* Fe2Ni [I4/mmm], neutral vacant Fe site, -0.5% biaxial (001) strain, 27-atom supercell, Fe-rich conditions: PET-OMat-S (machine-learned potential) defect formation energy 1.6 eV